## a-InGaZnO4 at a low density of 5.53 g/cm³, O atom (bonded to 1 In and 2 Ga; 3.58 Å from the defect) at interstitial H (charge -1; as a hydroxyl; nearest metals In at 2.5 Å, In at 2.7 Å, Zn at 2.7 Å, In at 2.7 Å and In at 2.9 Å)
HSE06 on r²SCAN geometries results
remark: such values missed their lab check; a learned potential made the glass; metals trap two of the electrons, and in HSE06 such forms are almost never as stable as charge +1; includes a lasting rearrangement of the glass
¹⁷O quadrupole coupling constant (C_Q): 5.59 MHz